First-principles data

Calculations on Al2CO (space group R-3m, no. 166) with SCAN+rVV10 yield a hole mass (harmonic mean over directions) of 0.620 m_e.

With AM05, we obtain for Ni2CuGa (space group P4/mmm, no. 123) a density of states within about 0.2 eV of the Fermi level of 0.296 states/eV per atom.

Calculations on CaAl2As2 (space group R-3m, no. 166) with HSE yield a theoretical band gap of 0.77 eV.

Calculations on ZrRu2N3 (space group P4/mmm, no. 123) with HSE yield a theoretical band gap of 0.00 eV.

With GGA-PBEsol, we obtain for Ag2CdI4 (space group I-42m, no. 121) a theoretical smallest direct gap of 1.658 eV.

With optB88-vdW, we obtain for AgInSb2 (space group Pmm2, no. 25) a density of states within about 0.2 eV of the Fermi level of 0.509 states/eV per atom and a mean Fermi velocity of 7.607 10⁵ m/s.

With DFT-LDA, we obtain for RbHS (space group P2_1/m, no. 11) (-1.5% isotropic strain within the (010) plane) an energy relative to the unstrained cell of 0.925 meV/atom and a mean in-plane stress, positive in tension of -0.415 GPa.

With HSE, we obtain for PtAgCu2 (space group I4/mmm, no. 139) a density of states within about 0.2 eV of the Fermi level of 0.194 states/eV per atom and a mean Fermi velocity of 11.95 10⁵ m/s.